Computed values

an isolated pair of neutral Sn and Os atoms (lowest electronic state found, relative to the separate atoms) was studied in scalar-relativistic LDA (remark: not checked against measurements), where its V(r = 0.4 Å) equals 8296.8 eV, its V(r = 0.45 Å) equals 5745.0 eV, its V(r = 0.5 Å) equals 4107.5 eV, its V(r = 0.6 Å) equals 2249.1 eV, its V(r = 0.7 Å) equals 1285.3 eV and its V(r = 0.8 Å) equals 753.4 eV.
Within scalar-relativistic CCSD(T), an isolated neutral Xe–Os atom pair (lowest potential curve found, separated-atom asymptote set to zero) (remark: not checked against measurements) is found to have a V(r = 0.5 Å) of 4359.4 eV, a V(r = 0.6 Å) of 2429.6 eV, a V(r = 0.7 Å) of 1407.0 eV, a V(r = 0.8 Å) of 839.0 eV, a V(r = 0.9 Å) of 522.2 eV and a V(r = 1 Å) of 333.9 eV.
an isolated neutral Rb–In atom pair (lowest potential curve found, separated-atom asymptote set to zero) was studied in scalar-relativistic r²SCAN (remark: not checked against measurements), where its V(r = 0.7 Å) equals 916.7 eV, its V(r = 0.8 Å) equals 558.1 eV, its V(r = 0.9 Å) equals 343.0 eV, its V(r = 1 Å) equals 217.6 eV, its V(r = 1.1 Å) equals 143.0 eV and its V(r = 1.2 Å) equals 96.55 eV.
Within scalar-relativistic CCSD(T), an isolated neutral Tc–I atom pair (lowest potential curve found, separated-atom asymptote set to zero) (remark: not checked against measurements) is found to have a V(r = 1.4 Å) of 51.67 eV, a V(r = 1.5 Å) of 33.64 eV, a V(r = 1.6 Å) of 21.58 eV, a V(r = 1.8 Å) of 7.468 eV, a V(r = 2 Å) of 1.206 eV and a V(r = 2.2 Å) of -1.427 eV.
Within scalar-relativistic ωB97M-V, an isolated pair of neutral O and Os atoms (lowest electronic state found, relative to the separate atoms) (remark: not checked against measurements; lacks spin-orbit coupling, which matters here) is found to have a V(r = 1.4 Å) of -2.581 eV and a V(r = 1.5 Å) of -4.246 eV.
an isolated pair of neutral Al and Ti atoms (lowest electronic state found, relative to the separate atoms) was studied in scalar-relativistic PBE0 (remark: not checked against measurements), where its V(r = 1.6 Å) equals 5.631 eV, its V(r = 1.8 Å) equals 2.172 eV, its V(r = 2 Å) equals 0.017 eV and its V(r = 2.2 Å) equals -1.020 eV.
an isolated neutral H–Zr atom pair (lowest potential curve found, separated-atom asymptote set to zero) was studied in scalar-relativistic MP2 (remark: not checked against measurements), where its V(r = 0.6 Å) equals 64.85 eV, its V(r = 0.7 Å) equals 38.53 eV, its V(r = 0.8 Å) equals 23.28 eV, its V(r = 0.9 Å) equals 14.07 eV, its V(r = 1 Å) equals 8.261 eV and its V(r = 1.1 Å) equals 4.478 eV.
Within scalar-relativistic MP2, an isolated pair of neutral O and W atoms (lowest electronic state found, relative to the separate atoms) (remark: not checked against measurements) is found to have a V(r = 0.6 Å) of 468.0 eV and a V(r = 0.7 Å) of 257.4 eV.
an isolated neutral Si–Re atom pair (lowest potential curve found, separated-atom asymptote set to zero) was studied in scalar-relativistic ωB97M-V (remark: not checked against measurements), where its V(r = 0.25 Å) equals 9799.9 eV, its V(r = 0.3 Å) equals 6239.9 eV, its V(r = 0.35 Å) equals 4180.2 eV, its V(r = 0.4 Å) equals 2908.8 eV, its V(r = 0.45 Å) equals 2069.0 eV and its V(r = 0.5 Å) equals 1491.3 eV.
Within scalar-relativistic r²SCAN, an isolated pair of neutral Ti and Kr atoms (lowest electronic state found, relative to the separate atoms) (remark: not checked against measurements; r2SCAN's free Ti atom has a configuration that isn't the lowest in CCSD(T)) is found to have a V(r = 1.5 Å) of 19.53 eV, a V(r = 1.6 Å) of 13.49 eV, a V(r = 1.8 Å) of 6.449 eV, a V(r = 2 Å) of 2.974 eV, a V(r = 2.2 Å) of 1.316 eV and a V(r = 2.4 Å) of 0.559 eV.
Within scalar-relativistic ωB97M-V, an isolated pair of neutral Sc and Te atoms (lowest electronic state found, relative to the separate atoms) (remark: not checked against measurements) is found to have a V(r = 0.25 Å) of 11137.7 eV, a V(r = 0.3 Å) of 7220.9 eV, a V(r = 0.35 Å) of 4870.3 eV, a V(r = 0.4 Å) of 3421.3 eV, a V(r = 0.45 Å) of 2489.2 eV and a V(r = 0.5 Å) of 1860.3 eV.
an isolated pair of neutral Ag and Sb atoms (lowest electronic state found, relative to the separate atoms) was studied in scalar-relativistic Hartree-Fock (remark: not checked against measurements), where its V(r = 2.4 Å) equals 0.067 eV.
an isolated pair of neutral Cl and Rb atoms (lowest electronic state found, relative to the separate atoms) was studied in scalar-relativistic LDA (remark: not checked against measurements), where its V(r = 0.5 Å) equals 1214.0 eV, its V(r = 0.6 Å) equals 688.6 eV, its V(r = 0.7 Å) equals 428.9 eV, its V(r = 0.8 Å) equals 281.6 eV, its V(r = 0.9 Å) equals 188.4 eV and its V(r = 1 Å) equals 125.8 eV.
Within scalar-relativistic LDA, an isolated pair of neutral Na and Ba atoms (lowest electronic state found, relative to the separate atoms) (remark: not checked against measurements) is found to have a V(r = 1.1 Å) of 73.04 eV, a V(r = 1.2 Å) of 51.98 eV, a V(r = 1.3 Å) of 37.69 eV, a V(r = 1.4 Å) of 27.51 eV, a V(r = 1.5 Å) of 20.11 eV and a V(r = 1.6 Å) of 14.55 eV.
Within scalar-relativistic PBE0, an isolated neutral Lu–W atom pair (lowest potential curve found, separated-atom asymptote set to zero) (remark: not checked against measurements; lacks spin-orbit coupling, which matters here) is found to have a V(r = 1.1 Å) of 154.0 eV, a V(r = 1.2 Å) of 94.20 eV, a V(r = 1.3 Å) of 58.03 eV, a V(r = 1.4 Å) of 35.30 eV, a V(r = 1.5 Å) of 21.10 eV and a V(r = 1.6 Å) of 12.40 eV.
an isolated neutral Hf–Ta atom pair (lowest potential curve found, separated-atom asymptote set to zero) was studied in scalar-relativistic LDA (remark: not checked against measurements), where its V(r = 0.9 Å) equals 427.5 eV and its V(r = 1 Å) equals 250.9 eV.